Calculated properties

[ωB97M-V//r2SCAN+rVV10] amorphous HfO2 film surface with an areal OH density of 6.7/nm², reaction SiH3(nBu) → SiH2(nBu)* + H* (with one of the surface's OH pulled off it and onto the Si in the product's settled form, so that the unit has no bond to the surface; SiH3(nBu) = butylsilane), 1.19 nm² cell (remark: r2SCAN+rVV10 missed its lab check on barriers; one patch of a glass that a learned potential made): ΔE‡ (from the adsorbed state) = 1.00 eV, transition-state level, with the zero of energy at the separated reactants = 0.06 eV
[r2SCAN+rVV10] amorphous SiO2 dried to 1.4 free OH per nm², with strained Si atoms exposed, reaction [C6H5N]H* + Ru(EtCp)2 → [C6H5N]Ru(EtCp)* + EtCpH (Ru(EtCp)2 = bis(ethylcyclopentadienyl)ruthenium) at a full inhibitor layer of aniline (bound by aniline → C6H6N* + H*; 1.4 per nm²), less one molecule per cell,, 1.45 nm² cell (remark: not checked against measurements; crowded by its periodic images; one patch of a glass that a learned potential made; the slab has a lower form): ΔE‡ (from the adsorbed state) = 2.89 eV
[optB88-vdW//r2SCAN+rVV10] Cu (111), bare, reaction C3H7O* → C3H6O + H* at a full inhibitor layer of isopropanol (bound by iPrOH → C3H7O* + ½ H2; 3.4 per nm²), 1.48 nm² cell (remark: r2SCAN+rVV10 missed its lab check on layers' densities and losses): activation energy barrier = 1.17 eV, reaction energy before product desorption = 0.51 eV, ΔE_rxn to the separated products = 1.04 eV, desorption energy E_des of the gas-phase product = 0.53 eV
[optB88-vdW//r2SCAN+rVV10] Ru (0001), bare, reaction Hf(OiPr)4 → C12H27HfO4* + H* (by C-H scission; Hf(OiPr)4 = tetraisopropoxohafnium) at a full inhibitor layer of (dimethylamino)trimethylsilane (bound by SiMe3(NMe2) → SiC5H14N* + ½ H2; 1.9 per nm²), 1.57 nm² cell (remark: not checked against measurements; an unconfirmed saddle; the inhibitors move aside, over an unknown barrier): ΔE‡ (from the adsorbed state) = 0.92 eV
[r2SCAN+rVV10] pristine (100) surface of TiN, reaction CH3O3S* → CH3O2S* + O* at a full inhibitor layer of methanesulfonic acid (bound by MeSO3H → CH3SO3* + ½ H2; 5.6 per nm²), 1.78 nm² cell (remark: this method missed its lab check on layers' densities and losses): activation energy barrier = 2.05 eV
[r2SCAN+rVV10] wurtzite CoO(0001) with 5.7 bridging OH per nm² (a model of native cobalt oxide), reaction O-H* + Mo(NtBu)2(NMe2)2 → O-Mo(NtBu)2(NMe2)* + HNMe2 (Mo(NtBu)2(NMe2)2 = bis(tert-butylimido)bis(dimethylamido)molybdenum), 1.40 nm² cell (remark: this method missed its lab check on barriers): ΔE‡ (from the adsorbed state) = 0.34 eV, transition-state level, with the zero of energy at the separated reactants = -1.59 eV
[ωB97M-V//r2SCAN+rVV10] Si0.5Ge0.5(100)-(2×1), with one Cl on each dimer atom, reaction Si3H8 → SiH(SiH3)2* + H*, 1.22 nm² cell (remark: r2SCAN+rVV10 missed its lab check on barriers; one random arrangement of the alloy): ΔE‡ (from the adsorbed state) = 1.87 eV, transition-state level, with the zero of energy at the separated reactants = 1.48 eV
[RPBE//r2SCAN+rVV10] bare W(110), reaction C4H9S* + H2O → BuSH + OH* at a full inhibitor layer of butanethiol (bound by BuSH → C4H9S* + ½ H2; 6.1 per nm²), 1.48 nm² cell (remark: r2SCAN+rVV10 missed its lab check on layers' densities and losses; includes a rearrangement of the surface): ΔE‡ (from the adsorbed state) = 0.34 eV
[HSE06-D3(BJ)//r2SCAN+rVV10] amorphous InGaZnO4 film surface with an areal OH density of 6.9/nm², reaction O-H* + Ru(PhEt)(Et-chd) → O-Ru(PhEt)(Et-chd·H)* (Ru(PhEt)(Et-chd) = (1-ethyl-1,4-cyclohexadiene)(ethylbenzene)ruthenium), 1.16 nm² cell (remark: r2SCAN+rVV10 missed its lab check on barriers; a lower path may exist; crowded by its periodic images; one patch of a glass that a learned potential made; the slab has a lower form): ΔE‡ (from the adsorbed state) = 1.25 eV, transition-state level, with the zero of energy at the separated reactants = -0.09 eV
[rev-vdW-DF2//r2SCAN+rVV10] a-Si3N4 with 4.3 NH2/nm² and 4.3 NH/nm², reaction C4H11O3Si* + H2O → Si(nBu)(OH)3 + OH* at a full inhibitor layer of butyltrihydroxysilane (bound by Si(nBu)(OH)3 + NH2* → SiC4H11O3* + NH3; 3.4 per nm²), 1.16 nm² cell (remark: r2SCAN+rVV10 missed its lab check on layers' densities and losses; its edge-sharing tetrahedra may be unusually reactive; one patch of a glass that a learned potential made; the slab has a lower form): ΔE‡ (from the adsorbed state) = 1.68 eV, transition-state level, with the zero of energy at the separated reactants = 1.20 eV, adsorbed-product state energy with respect to the isolated reactants = 0.17 eV, ΔEr for non-interacting reactants going to non-interacting products = 1.24 eV, desorption energy E_des of the gas-phase product = 1.07 eV
[optB88-vdW//r2SCAN+rVV10] amorphous Al2O3 film surface with an areal OH density of 7.2/nm², reaction C10H23OSi* + H2 → C10H24OSi + H* at a full inhibitor layer of (dimethylamino)dimethyl(octyl)silane (bound by SiMe2(nOct)(NMe2) + H* → SiC10H23* + C2H7N; 2.7 per nm²), 1.11 nm² cell (remark: r2SCAN+rVV10 missed its lab check on layers' densities and losses; crowded by its periodic images; includes a surface proton's move; one patch of a glass that a learned potential made; the slab has a lower form): ΔE‡ (from the adsorbed state) = 1.87 eV
[rev-vdW-DF2//r2SCAN+rVV10] O-Mo(NtBu)2(NMe2)* on amorphous Ta2O5 (4.7 OH nm⁻²) formed from (tBuN)2(NMe2)2Mo and O-H* by HNMe2 elimination, reaction Mo(NtBu)2(NMe2)* + H2 → MoH(NtBu)(NHtBu)(NMe2)*, 1.27 nm² cell (remark: not checked against measurements; one patch of a glass that a learned potential made; the reference surface relaxed to a lower form; the slab has a lower form): ΔE‡ (from the adsorbed state) = 1.46 eV, transition-state level, with the zero of energy at the separated reactants = 1.41 eV, adsorbed-product state energy with respect to the isolated reactants = -0.02 eV
[optB88-vdW//r2SCAN+rVV10] 4H-SiC(0001), with one OH on each top Si atom, reaction O-H* + HfCp(NMe2)3 → O-Hf(C5H5)(NMe2)2* + HNMe2 (HfCp(NMe2)3 = (cyclopentadienyl)tris(dimethylamido)hafnium), 0.98 nm² cell (remark: r2SCAN+rVV10 missed its lab check on barriers; a higher saddle may lie on the way; on the hexagonally stacked one of this polytype's two terraces): ΔE‡ (from the adsorbed state) = 0.23 eV, transition-state level, with the zero of energy at the separated reactants = -0.75 eV
[optB88-vdW//r2SCAN+rVV10] O-Ru(cymene)(chd·H)*-decorated amorphous TiO2 (4.1 OH per nm²), made by O-H* + Ru(cymene)(chd) → O-Ru(cymene)(chd·H)*, reaction Ru(cymene)(chd·H)* + H2 → RuH(cymene)(chd·H)* + H* (with that H on an atom that held the fragment, and then RuC16H24 leaves to the gas), 1.46 nm² cell (remark: not checked against measurements; a lower path may exist; one patch of a glass that a learned potential made): ΔE‡ (from the adsorbed state) = 1.16 eV, transition-state level, with the zero of energy at the separated reactants = 1.05 eV
[r2SCAN+rVV10] Si(100)-(2×1), with one OH and one H on each dimer, and every OH on the same side of the row, reaction Si-H* + MoCl5 → Si-Cl* + MoHCl4 at a full inhibitor layer of (dimethylamino)trimethylsilane (bound by SiMe3(NMe2) + H* → SiC3H9* + C2H7N; 3.4 per nm²), less one molecule per cell,, 1.18 nm² cell (remark: not checked against measurements; an electron may have moved between the precursor and the surface; an unconfirmed saddle): ΔE‡ (from the adsorbed state) = 1.52 eV
[optB88-vdW//r2SCAN+rVV10] disordered RuO2 layer on Ru(0001), with 3.8 OH per nm² (a model of ruthenium's native oxide), reaction Mo(NtBu)2(NMe2)2 → Mo(NtBu)2(NMe2)* + NMe2* (Mo(NtBu)2(NMe2)2 = bis(tert-butylimido)bis(dimethylamido)molybdenum), 1.57 nm² cell (remark: r2SCAN+rVV10 missed its lab check on barriers; includes a change of the surface's moments; its electronic state is in doubt; one patch of a glass that a learned potential made): ΔE‡ (from the adsorbed state) = 1.82 eV
[optB88-vdW//r2SCAN+rVV10] amorphous MoO3 with 4.1 OH per nm² (a model of molybdenum's native oxide), carrying the product of O-H* + Mo(NtBu)2(NMe2)2 → O-Mo(NtBu)2(NMe2)* + HNMe2, reaction Mo(NtBu)2(NMe2)* + H2 → MoH(NtBu)(NHtBu)(NMe2)*, 1.46 nm² cell (remark: not checked against measurements; from a constrained structure, not a true saddle; one patch of a glass that a learned potential made): ΔE‡ (from the adsorbed state) = 1.31 eV, transition-state level, with the zero of energy at the separated reactants = 1.17 eV
[r2SCAN+rVV10] Co (0001), bare, reaction CoCp(CO)2 → C7H4CoO2* + H* (by C-H scission; CoCp(CO)2 = dicarbonyl(cyclopentadienyl)cobalt), 0.84 nm² cell (remark: this method missed its lab check on barriers): ΔE‡ (from the adsorbed state) = 0.96 eV, transition-state level, with the zero of energy at the separated reactants = -1.76 eV
[r2SCAN+rVV10] hydroxylated monoclinic ZrO2(-111), with 4.5 bridging OH per nm², carrying the product of O-H* + Ru(EtCp)(dmpd) → O-Ru(EtCp)* + Hdmpd, reaction Ru(EtCp)* + H2 → RuH* + EtCpH, 1.33 nm² cell (remark: not checked against measurements; a barrierless path may exist; from a constrained structure, not a true saddle; includes a rearrangement of the surface): ΔE‡ (from the adsorbed state) = 0.16 eV
[r2SCAN+rVV10] Mo (110), bare, reaction MoO2Cl2 → MoO2Cl2* (between the inhibitors) at a full inhibitor layer of butanethiol (bound by BuSH → C4H9S* + ½ H2; 5.9 per nm²), less one molecule per cell,, 1.54 nm² cell (remark: not checked against measurements; the adsorbed precursor is ionized, so this holds only at about one per cell; the top may be a constrained point on the way into the layer): ΔE‡ (from the adsorbed state) = 0.44 eV